First-principles data

W3Pb (Pm-3n, #223), (111) biaxial strain, ε = +1.5% by r2SCAN => reflectivity at 589 nm 54.95 %, n(589 nm) 4.577, n(193 nm) 1.908, absorption index k at 193 nm 2.337